- cubic CaF$_{2}$, Nb-for-Ca substitution (Nb$_{Ca}$), 5% Nb-doped: DFT-PBEsol (remark: doubtful: the cell isn't fully relaxed) total spin magnetic moment of the cell 1 μ_B, largest on-site spin moment 0.634 μ_B
- Zr$_{2}$TiSnO$_{8}$ (space group Pmma, no. 51): DFT-r2SCAN (remark: doubtful: the cell and its end members may not have kept one structure) ΔE$_{mix}$ vs. Pmma ZrTiO$_{4}$ and Pmma ZrSnO$_{4}$ -1.342 meV per atom